First-principles data

HSE06+D3(BJ) predicts that ordered HfS1.5Se0.5 (Cm) has a computed energy gap of 1.85 eV.
HSEsol predicts that Hg2Pb4SeTe5 (P3m1) has a computed direct band gap of 0.846 eV.
PET-OMAD-S+D3(BJ) (machine-learned potential) gives KBiSTe (R3m) (50% unlike-species pairs, R3m ordering) an energy relative to the R3m ordering with 33% unlike pairs of 13.44 meV atom⁻¹.
DFT (r2SCAN) gives AuNa2AsS4 (Pmn21) (on the lattice of AgNa2AsS4) a mean nearest-neighbour distance of 2.368 angstrom and an average distance from the Au site to its 4 nearest neighbors of 2.850 angstrom.
r2SCAN+rVV10 predicts that Ag2GeS3 (Cc) (remark: doubtful: it includes the strain energy of another functional's geometry) has a formation enthalpy of -0.33 eV/atom. As measured, Ag2GeS3 (Cmc21) has a formation enthalpy of -198 kJ/mol, or -0.342 eV/atom (298 K, EMF).
DFT-PBEsol gives WGa (I41/amd) an average DOS within approximately ±0.4 eV of the Fermi level of 0.595 states/eV per atom.
DFT (r2SCAN) predicts that YFeO3 (P4mm) (remark: not the ground state) has a calculated density of 4.972 g/cm^3, a mean nearest-neighbour distance of 1.975 angstrom, an a-axis lattice constant of 3.658 angstrom, a cell parameter along the c axis of 4.812 angstrom and a minimum pair distance r_min around Fe sites of 1.849 angstrom. Measurements on YFeO3 (perovskite, Pnma) find a density of 5.667 g/cm³ (from unit-cell volume).
PET-OMat-S (machine-learned potential) gives MnFe2Al4 (R-3m) (remark: not the ground state) a formation enthalpy of -0.27 eV/atom.
HSEsol gives L12 Pt3Al ((111) in-plane biaxial strain of +2%, no out-of-plane cell relaxation) a computed energy gap of 0.00 eV.
r2SCAN-L predicts that Cs2TcF6 (P-3m1) (remark: doubtful: the average over energy may be far from the value at the Fermi level itself, and can even change the other way) has an average DOS within approximately ±0.2 eV of the Fermi level of 1.829 states/eV per atom.
DFT-PBEsol predicts that ordered NiGe1.5Si0.5 (Aem2) has a volume of 14.2 A^3/atom.
DFT (r2SCAN) gives Cs2Rb2TeSe (Imma) (remark: doubtful: it includes the strain energy of another functional's geometry) a formation enthalpy of -1.24 eV/atom.
hybrid DFT (HSE06) predicts that BaGeAs2O8 (C2/m) (+1.6% biaxial strain in the (001) plane) has a computed direct band gap of 4.943 eV and a median photon energy hν for optical transitions of 12.10 eV.
DFT (LDA) gives VCu7 (Fm-3m) (remark: doubtful: it includes the strain energy of another functional's geometry) a formation enthalpy of 0.19 eV/atom.
MACE-MPA-0 (machine-learned potential) gives NaCl (R3m) an incompressibility of 19 GPa. Measurements on NaCl (halite, Fm-3m) find a bulk modulus of 25.2 GPa.
r2SCAN+D3(BJ) gives RuO4 (C2/c) ((100) in-plane biaxial strain of -1%) an a-axis lattice constant of 9.168 angstrom, a lattice constant b of 4.264 angstrom, a cell parameter along the c axis of 8.188 angstrom, a calculated density of 3.822 g/cm^3, a mean nearest-neighbour distance of 1.688 angstrom and a minimum distance from Ru to its nearest neighbors of 1.688 angstrom. Experiment gives unstrained RuO4 (monoclinic, C2/c) a density of 3.29 g/cm³ (relative density).